1. amorphous mixed oxide of indium, gallium and zinc in the atomic proportions 1:3:2, defect-free quenched configuration #7: LAK ΔSCF on r²SCAN geometries (remark: such values missed their lab check; a learned potential made the glass) change in the site-averaged binding-energy spacing ΔEB(O 1s − In 3d) on going from crystalline In2O3 to the sample 0.27 eV, change in the site-averaged binding-energy spacing ΔEB(O 1s − Ga 2p) on going from crystalline β-Ga2O3 to the sample -0.11 eV, change in the site-averaged binding-energy spacing ΔEB(O 1s − Zn 2p) on going from crystalline ZnO to the sample -0.11 eV
2. amorphous mixed oxide of indium, gallium and zinc in the atomic proportions 2:1:2, defect-free quenched configuration #3: LAK ΔSCF on r²SCAN geometries (remark: such values missed their lab check; a learned potential made the glass) change in the site-averaged binding-energy spacing ΔEB(O 1s − In 3d) on going from crystalline In2O3 to the sample 0.05 eV, change in the site-averaged binding-energy spacing ΔEB(O 1s − Ga 2p) on going from crystalline β-Ga2O3 to the sample -0.26 eV, change in the site-averaged binding-energy spacing ΔEB(O 1s − Zn 2p) on going from crystalline ZnO to the sample -0.33 eV
3. amorphous ternary oxide containing indium and zinc in a mole ratio of 1 to 1, defect-free quenched configuration #4: LAK ΔSCF on r²SCAN geometries (remark: such values missed their lab check; a learned potential made the glass) change in the site-averaged binding-energy spacing ΔEB(O 1s − In 3d) on going from crystalline In2O3 to the sample -0.09 eV, change in the site-averaged binding-energy spacing ΔEB(O 1s − Zn 2p) on going from crystalline ZnO to the sample -0.58 eV
4. amorphous phase of InGaZnO4 (270 K/ps quench), defect-free quenched configuration #3: r²SCAN ΔSCF (remark: such values missed their lab check; a learned potential made the glass) change in the site-averaged binding-energy spacing ΔEB(O 1s − In 3d) on going from crystalline In2O3 to the sample 0.07 eV, change in the site-averaged binding-energy spacing ΔEB(O 1s − Ga 2p) on going from crystalline β-Ga2O3 to the sample -0.32 eV, change in the site-averaged binding-energy spacing ΔEB(O 1s − Zn 2p) on going from crystalline ZnO to the sample -0.31 eV
5. amorphous mixed oxide of indium, gallium and zinc in the atomic proportions 1:1:2, defect-free quenched configuration #3: HSE06 ΔSCF on r²SCAN geometries (remark: such values missed their lab check; a learned potential made the glass) change in the site-averaged binding-energy spacing ΔEB(O 1s − In 3d) on going from crystalline In2O3 to the sample 0.09 eV, change in the site-averaged binding-energy spacing ΔEB(O 1s − Ga 2p) on going from crystalline β-Ga2O3 to the sample -0.29 eV, change in the site-averaged binding-energy spacing ΔEB(O 1s − Zn 2p) on going from crystalline ZnO to the sample -0.34 eV
6. amorphous In-Ga-Zn oxide (In:Ga:Zn = 1:2:1), defect-free, quenched sample 2: HSE06 ΔSCF on r²SCAN geometries (remark: such values missed their lab check; a learned potential made the glass) change in the site-averaged binding-energy spacing ΔEB(O 1s − In 3d) on going from crystalline In2O3 to the sample 0.04 eV, change in the site-averaged binding-energy spacing ΔEB(O 1s − Ga 2p) on going from crystalline β-Ga2O3 to the sample -0.27 eV, change in the site-averaged binding-energy spacing ΔEB(O 1s − Zn 2p) on going from crystalline ZnO to the sample -0.32 eV
7. amorphous mixed oxide of indium, gallium and zinc in the atomic proportions 10:1:1, defectless: LAK ΔSCF on r²SCAN geometries (remark: such values missed their lab check; a learned potential made the glass) change in the mean binding-energy difference O 1s less In 3d (relative to crystalline In2O3, highest of 4 quenched samples) -0.02 eV, 1σ scatter of the shift in mean BE(O 1s) − mean BE(In 3d) over 4 quenched structures 0.06 eV, change in the mean binding-energy difference O 1s less Zn 2p (relative to crystalline ZnO, mean over 4 quenched samples) -0.51 eV, change in the mean binding-energy difference O 1s less Zn 2p (relative to crystalline ZnO, lowest of 4 quenched samples) -0.64 eV, change in the mean binding-energy difference O 1s less Zn 2p (relative to crystalline ZnO, highest of 4 quenched samples) -0.31 eV, 1σ scatter of the shift in mean BE(O 1s) − mean BE(Zn 2p) over 4 quenched structures 0.14 eV